Crystal & Space group & Case & Theory & Remark & Result \\
\hline
Y4Pd2ZnGa & R-3m & on the lattice of Y4Cu2ZnGa & r2SCAN & - & near-Fermi-level density of states (DOS, window half-width ≈ 0.2 eV) 0.591 states/eV per atom; shear modulus (VRH average) 31.31 GPa; Hill-averaged Young's modulus 83.68 GPa; C11 130.7 GPa; C12 64.70 GPa; C13 61.18 GPa \\
CaFeSi2O6 hedenbergite & - & ferromagnetic & r2SCAN & - & largest atomic spin magnetic moment 3.677 μB \\
Ti2FeCo2 & Immm, no. 71 & uniaxially strained by +2% along [001], zero transverse strain & SevenNet-l3i5 (machine-learned potential) & - & strain energy per atom 3.502 meV/atom; axial stress under uniaxial loading (tensile positive) 4.083 GPa \\
BeZnHg3Te5 & Pm & -1% biaxial strain in the (001) plane & HSE06 & - & theoretical band gap E_g 0.78 eV \\
Nb6C5N & P-31m, no. 162 & - & r2SCAN & - & cell length a 5.356 Å; cell parameter along the c axis 5.366 Å; crystallographic density D_x 7.865 g/cm³; mean nearest-neighbour distance 2.227 Å; shortest C–X distance (X in the first shell) 2.221 Å; longest C bond length in the first coordination shell 2.243 Å \\
Ba2MgZnAs4 & I-4m2 & - & mBEEF & - & ΔE_f -0.88 eV atom⁻¹ \\
Pb2SiS4 (lead thiosilicate) & P21/m, no. 11 & - & r2SCAN & - & theoretical band gap E_g 2.17 eV \\
NbMo6 & R-3m, no. 166 & (0001) biaxial strain, ε = +2.4% & LDA & - & near-Fermi-level density of states (DOS, window half-width ≈ 0.2 eV) 0.558 states/eV per atom \\
IrSnTe4 & C2/m, no. 12 & P2/m chemical order, 0% hetero-pairs & HSE06 & - & near-Fermi-level density of states (DOS, window half-width ≈ 0.4 eV) 0.354 states/eV per atom \\
Cs2LiYI6 & Fm-3m, no. 225 & uniaxially strained by -1% along [110] & MACE-MPA-0 (machine-learned potential) & - & mean atomic volume 44.4 Å³ per atom \\
PbSiO3 (lead metasilicate) & Pmmn, no. 59 & - & HSE06 & - & theoretical band gap E_g 4.52 eV \\
Co7Au & Fm-3m, no. 225 & - & SevenNet-0 (machine-learned potential) & - & mean atomic volume 12.0 Å³ per atom \\
FePd3Ni4 & I4/mmm, no. 139 & - & PBEsol & - & C44 125.0 GPa; Hill-averaged Poisson ratio 0.311; v_L (polycrystal) 5.678 km s⁻¹; transverse sound velocity v_t of the polycrystalline aggregate 2.973 km s⁻¹; Debye temperature derived from elastic moduli 430.0 K \\
Zn4P & Pm-3m, no. 221 & - & vdW-DF2 & - & mean atomic volume 26.8 Å³ per atom \\
Ga4Al3NSb6 & R3m, no. 160 & - & PBEsol & - & mean atomic volume 26.2 Å³ per atom \\
Zr3Cu4SiGe & P-6, no. 174 & - & vdW-DF-C09 & doubtful: it includes the strain energy of another functional's geometry & ΔE_f -0.54 eV atom⁻¹ \\